First-principles data

We ran r2SCAN-D4//ωB97X-D3(BJ) on the complex formed between Zn(C2H5)2 and NH2 prior to the gas-phase abstraction yielding Zn(C2H4)(C2H5) and NH3 (doublet state) (remark: not checked against measurements) and found that its H(298 K) − ΣH(free reactants, 298 K) is -105.5 kJ mol⁻¹. We ran ωB97M-V//ωB97X-D3(BJ) on the reactant complex of the gas-phase ligand exchange Cu(P(CH3)3)Cp + Al(CH3)3 → Cu(P(CH3)3)(CH3) + Al(CH3)2Cp (S = 0) (remark: not checked against measurements) and found that its H(298 K) − ΣH(free reactants, 298 K) is -41.4 kJ mol⁻¹. We ran ωB97M-V//ωB97X-D3(BJ) on the product complex of the gas-phase ligand exchange W((CH3)3CN)2(N(CH3)2)2 + Si2H6 → WH((CH3)3CN)2(N(CH3)2) + CH3N(CH3)SiH2SiH3 (S = 0) (remark: not checked against measurements) and found that its H(298 K) − ΣH(free reactants, 298 K) is -9.2 kJ mol⁻¹. We ran r2SCAN-D4//ωB97X-D3(BJ) on the reactant complex of the gas-phase protolysis W(OH)Cl4 + H2O → W(OH)2Cl3 + HCl (doublet) (remark: not checked against measurements; strong spin-orbit coupling is left out) and found that its H(298 K) − ΣH(free reactants, 298 K) is -63.5 kJ mol⁻¹. When the product complex for the gas-phase ligand-exchange reaction MoCl5 + Al(C2H5)3 → Mo(C2H5)Cl4 + Al(C2H5)2Cl (doublet state) is calculated with PW6B95-D3(BJ)//ωB97X-D3(BJ) (remark: not checked against measurements), the H(298 K) − ΣH(free reactants, 298 K) is -196.8 kJ mol⁻¹. We ran r2SCAN-D4//ωB97X-D3(BJ) on the product complex of the gas-phase protolysis Mo((CH3)3CN)2(N(CH3)2)2 + H2O2 → Mo((CH3)3CN)2(N(CH3)2)(OOH) + HN(CH3)2 (singlet) (remark: not checked against measurements) and found that its H(298 K) − ΣH(free reactants, 298 K) is -104.5 kJ mol⁻¹. When an intermediate of the gas-phase oxidative addition Ru(Me-amd)2(CO) + HI → RuH(Me-amd)2I(CO) (singlet, with both the old and the new bonds; Me-amd: N,N'-dimethylacetamidinate) is calculated with PBE0-D3(BJ)//ωB97X-D3(BJ) (remark: not checked against measurements), the H(298 K) − ΣH(free reactants, 298 K) is -88.2 kJ mol⁻¹. We ran PW6B95-D3(BJ)//ωB97X-D3(BJ) on the pre-reactive complex in the gas-phase reaction of RuF5 with (CH3)2NNH2 forming Ru(CH3N(CH3)NH)F4 and HF (spin-3/2 state) (remark: not checked against measurements; spin-contaminated) and found that its H(298 K) − ΣH(free reactants, 298 K) is -179.9 kJ mol⁻¹. When the RC of the gas-phase abstraction step H + Nb(N(CH3)2)5 → H2 + Nb(CH3NCH2)(N(CH3)2)4 (doublet state) is calculated with ωB97M-V//ωB97X-D3(BJ) (remark: not checked against measurements), the H(298 K) − ΣH(free reactants, 298 K) is -55.6 kJ mol⁻¹. When the reactant complex of the gas-phase oxidative addition Mo(CH2CHCHCH2)2 + Si2H6 → Mo(CH2CHCHCH2)2(SiH3)2 (triplet) is calculated with PW6B95-D3(BJ)//ωB97X-D3(BJ) (remark: not checked against measurements), the H(298 K) − ΣH(free reactants, 298 K) is -53.1 kJ mol⁻¹. When the prereaction complex for the insertion MoCl5(g) + GeH2(g) → Mo(GeH2Cl)Cl4(g) (doublet state) is calculated with r2SCAN-D4//ωB97X-D3(BJ) (remark: not checked against measurements), the H(298 K) − ΣH(free reactants, 298 K) is -125.2 kJ mol⁻¹. We ran PW6B95-D3(BJ)//ωB97X-D3(BJ) on the product complex of the gas-phase protolysis Ir(EtCp)(CO)2 + CH3OH → Ir(CH3O)(CO)2 + EtCpH (singlet; EtCpH: 1-ethylcyclopentadiene) (remark: not checked against measurements) and found that its H(298 K) − ΣH(free reactants, 298 K) is 58.8 kJ mol⁻¹. We ran PBE0-D3(BJ)//ωB97X-D3(BJ) on the reactant complex of the gas-phase protolysis Pt(MeCp)(CH3)2F + HF → Pt(MeCp)(CH3)F2 + CH4 (S = 0) (remark: not checked against measurements) and found that its H(298 K) − ΣH(free reactants, 298 K) is -68.7 kJ mol⁻¹. We ran PBE0-D3(BJ)//ωB97X-D3(BJ) on the product complex of the gas-phase ligand exchange Pt(CH2CHCH2)2 + SiCl(CH3)3 → Pt(CH2CHCH2)Cl + Si(CH2CHCH2)(CH3)3 (singlet) (remark: not checked against measurements) and found that its H(298 K) − ΣH(free reactants, 298 K) is -14.7 kJ mol⁻¹. We ran PBE0-D3(BJ)//ωB97X-D3(BJ) (ωB97X-V for some structures) on the reactant complex of the gas-phase protolysis Ni(acac)2 + HCOOH → Ni(HCOO)(acac) + Hacac (triplet; Hacac: acetylacetone (enol), acac: acetylacetonate) (remark: not checked against measurements; a ground state's spin is unsure) and found that its H(298 K) − ΣH(free reactants, 298 K) is -76.4 kJ mol⁻¹. When the product complex for the gas-phase ligand-exchange reaction WH3Cl3 + AlH3 → WH4Cl2 + AlH2Cl (S = 0) is calculated with ωB97M-V//ωB97X-D3(BJ) (remark: not checked against measurements), the H(298 K) − ΣH(free reactants, 298 K) is -222.3 kJ mol⁻¹. We ran ωB97M-V//ωB97X-D3(BJ) on the reactant complex of the gas-phase protolysis Ir(OH)2F4 + H2O → Ir(OH)3F3 + HF (quartet) (remark: not checked against measurements; strong spin-orbit coupling is left out) and found that its H(298 K) − ΣH(free reactants, 298 K) is -51.9 kJ mol⁻¹. We ran ωB97M-V//ωB97X-D3(BJ) on the reactant complex of the gas-phase abstraction MoH2(EtCp)2 + CH3 → MoH2(cyclo[C(CHCH3)CHCHCHCH])(EtCp) + CH4 (doublet state) (remark: not checked against measurements) and found that its H(298 K) − ΣH(free reactants, 298 K) is -4.3 kJ mol⁻¹. We ran PBE0-D3(BJ)//ωB97X-D3(BJ) on an intermediate of the gas-phase ligand exchange Nb(N(CH3)2)5 + BH3 → NbH(N(CH3)2)4 + BH2N(CH3)2 (singlet spin state, old bonds retained alongside the new) (remark: not checked against measurements) and found that its H(298 K) − ΣH(free reactants, 298 K) is -182.6 kJ mol⁻¹. When an intermediate in the gas-phase ligand metathesis HfF4 + SnCl4 → HfClF3 + SnCl3F (singlet spin state, old bonds retained alongside the new) is calculated with r2SCAN-D4//ωB97X-D3(BJ) (remark: not checked against measurements), the H(298 K) − ΣH(free reactants, 298 K) is -32.3 kJ mol⁻¹. We ran PBE0-D3(BJ)//ωB97X-D3(BJ) on an intermediate in the gas-phase ligand metathesis GaHF2 + BH3 → GaH2F + BH2F (singlet spin state, old bonds retained alongside the new) (remark: not checked against measurements) and found that its H(298 K) − ΣH(free reactants, 298 K) is -109.0 kJ mol⁻¹. When the reactant complex of the gas-phase protolysis Ti(OH)2F2 + H2O → Ti(OH)3F + HF (singlet) is calculated with PW6B95-D3(BJ)//ωB97X-D3(BJ) (remark: not checked against measurements), the H(298 K) − ΣH(free reactants, 298 K) is -37.3 kJ mol⁻¹. When the complex formed between SnCl2 and SiCl3 prior to the gas-phase abstraction yielding SnCl and SiCl4 (doublet state) is calculated with PW6B95-D3(BJ)//ωB97X-D3(BJ) (remark: not checked against measurements), the H(298 K) − ΣH(free reactants, 298 K) is -68.0 kJ mol⁻¹. When the product complex of the gas-phase protolysis WH2Cp2 + HBr → WH2CpBr + CpH (S = 0) is calculated with ωB97M-V//ωB97X-D3(BJ) (remark: not checked against measurements), the H(298 K) − ΣH(free reactants, 298 K) is -15.7 kJ mol⁻¹.